α-cristobalite SiO2(101) with 4.9 single silanols per nm², gain peak (mostly the Mo-N stretch of N bonded to C and Mo) in the infrared difference spectrum (after less before, reacting groups only, field normal to the surface, 20 cm-1 line width) of the step O-H* + Mo(NtBu)2(NMe2)2 → O-Mo(NtBu)2(NMe2)* + HNMe2, 1.6 nm² cell | r2SCAN+rVV10 (remark: such values missed their lab check in r2SCAN+rVV10; the product may have lower forms) | harmonic normal-mode frequency: 1118 cm^-1
cubic RuAl [Pm-3m, no. 221], freestanding 1.9-nm-thick (110)-oriented thin film, 9 atomic layers, with 7.9 O atoms/nm² adsorbed in an ordered layer on the top face | r2SCAN meta-GGA (remark: magnetic here, unlike the bulk, perhaps spuriously) | relaxed interlayer distance between layers 1 and 2 from the top: 2.172 Å | relaxed interlayer distance between layers 2 and 3 from the top: 2.110 Å | relaxed interlayer distance between layers 3 and 4 from the top: 2.118 Å
NH adsorbed on TiN(111), with a full layer of NH in the places of the next N, coverage 1.08 per nm², intact | rev-vdW-DF2 (remark: not checked against measurements; an idealized termination; a bond of the surface opens) | adsorbate binding energy Eb (more negative = stronger binding): -2.82 eV
isolated neutral Br–W diatomic system, lowest electronic state found, spin-unrestricted | scalar-relativistic LDA (remark: unlike r2SCAN's) | net number of unpaired spins at a separation of 1.8 Å: 3
P63mc phase of ZnO incorporating 2.6×10²¹ Hf atoms per cm³ in place of 6.25% of its Zn atoms, periodic array of neutral dopants, at the undoped r2SCAN lattice, no spin-orbit coupling | TASK on r2SCAN geometries (remark: not checked against measurements) | electron Fermi energy referenced to the conduction band edge: 2.331 eV
4H-SiC, complex formed by a C monovacancy and a F-on-C substitution, 4H polytype, charge +3, on the C site with 4 Si at 1.89 Å and the C site with 4 Si at 1.88 to 1.90 Å | r2SCAN meta-GGA (remark: the vacancy's electrons may be shared out unevenly) | net atomic charge from Bader analysis for one Si atom 1.5 Å from the center of the defect: 1.09 e | net atomic charge from Bader analysis for one Si atom 2.1 Å from the center of the defect: 2.81 e | ⟨q_Bader⟩ over 2 Si atoms at 2.4 Å from the defect centre: 2.24 e | ⟨q_Bader⟩ over 2 C atoms at 2.6 Å from the defect centre: -2.73 e | net atomic charge from Bader analysis for one C atom 2.7 Å from the center of the defect: -2.63 e | net atomic charge from Bader analysis for one C atom 2.8 Å from the center of the defect: -2.63 e
aqueous cleavage of the Si-O bond of Si(OH)2(O⁻)-OSiH3 (a cluster model of SiO2 in an alkali) by H3PO4, 3 further explicit waters, etchant at 1 mol/L, associative path | r2SCAN-D4/SMD//B3LYP-D4 (remark: this method missed its lab check; the change with temperature is unreliable) | log₁₀(k_TST/s⁻¹) per bond (80 °C, [etchant] = 1 M): 3.2 | log₁₀(k_TST/s⁻¹) per bond (160 °C, [etchant] = 1 M): 4.7
a-HfO2 with a surface OH coverage of 6.7 per nm², reaction OH* + PhPO3H2 → C6H6O3P* + H2O (with further changes of bonds; PhPO3H2 = phenylphosphonic acid), 1.19 nm² cell | ωB97M-V//r2SCAN+rVV10 (remark: not checked against measurements; one patch of a glass that a learned potential made; other bonds change too) | overall energy change of reaction from isolated reactants to isolated products: -2.34 eV
aqueous oxidation of the Si-H bond of Si-H at a corner of a ten-atom cage cut from silicon and capped with H, as on a (111) face (a cluster model of silicon) by HO2⁻, 3 further explicit waters, etchant at 1 mol/L, multistep oxidation | ωB97M-V/C-PCM//B3LYP-D4 (remark: this method missed its lab check; probably too high, as this functional overestimates saddles with a long O-O bond) | overall free-energy barrier ΔG‡ (25 °C, largest climb from the reactants or any earlier minimum): 85.1 kJ/mol | log₁₀(k_TST/s⁻¹) per bond (25 °C, [etchant] = 1 M): -2.1
A-type La2O3, Co-on-La substitution, in its lowest form at each charge | HSE06 hybrid DFT (remark: not checked against measurements) | (−/2−) thermodynamic transition level above the valence band edge: 4.20 eV | dε(-1/-2)/dP, referenced to the VBM: 43 meV/GPa | pressure coefficient of the (-1/-2) transition level relative to the conduction band, as depth below the CBM: -37 meV/GPa
beta-Si3N4 [P63/m], vacancy of N next to a vacancy of Si, charge 0, spin 1/2, on the N site with 3 Si at a mean 1.73 Å, about Cs symmetry, nucleus: N with 3 Si at 1.70 to 1.75 Å, 2.7 Å from the atom with the most spin, mean of 2 alike | HSE06 hybrid DFT | isotropic hyperfine parameter A_iso of ¹⁴N: 6.53 MHz | b(¹⁴N) in A∥ = a + 2b: 2.64 MHz | CQ(¹⁴N): -2.24 MHz | nuclear quadrupole coupling asymmetry η: 0.02 | N↑ − N↓ in the atom's Voronoi cell: 0.045 electrons | site-projected net spin of s character (PAW sphere): 0.003 electrons
amorphous form of InGaZnO4, Zn atom (bonded to 4 O; 3.71 Å from the defect) at an O vacancy (charge 0; the missing O was bonded to 1 In and 3 Zn; nearest metals Zn at 1.6 Å, Zn at 1.8 Å, In at 1.9 Å, Zn at 2.5 Å and Ga at 3.3 Å) | HSE06 on r2SCAN geometries (remark: such values missed their lab check; a learned potential made the glass) | ⁶⁷Zn C_Q: 22.6 MHz
H-transfer step from adsorbed SiHCH3 to the Ru(0001) surface, SiHCH3* → SiCH3* + H* | harmonic transition-state theory on r2SCAN+rVV10//rev-vdW-DF2 (remark: the same calculation in rev-vdW-DF2 missed its lab check on barriers) | log10(k_rev/s⁻¹) at 300 °C, per site at unit coverages: 10.8
flat-layered hexagonal phase of ZnO, with out-of-plane buckling not allowed, clamped to the wurtzite phase's (0001) plane at -3% biaxial strain | r2SCAN meta-GGA (remark: not checked against measurements) | film energy relative to the wurtzite-type film: 450.0 meV per formula unit
gaseous RuCl, name: ruthenium monochloride | binary-encounter-Bethe (BEB) theory on Hartree-Fock orbitals with an ωB97M-V threshold (remark: not checked against measurements; its ionization threshold is unsure; Hartree-Fock's electronic state may differ from DFT's) | total electron impact ionisation cross-section at 10 eV: 0.267 Å² | total electron impact ionisation cross-section at 12 eV: 1.02 Å² | total electron impact ionisation cross-section at 15 eV: 2.62 Å² | total electron impact ionisation cross-section at 20 eV: 4.88 Å² | total electron impact ionisation cross-section at 30 eV: 7.52 Å² | total electron impact ionisation cross-section at 50 eV: 9.41 Å²
gas-phase DEA reaction InCl2(PH3) + e⁻ → InCl(PH3)⁻ + Cl | ωB97M-V//ωB97X-D3(BJ) (remark: not checked against measurements) | thermodynamic energy threshold E_thr at 0 K: 1.76 eV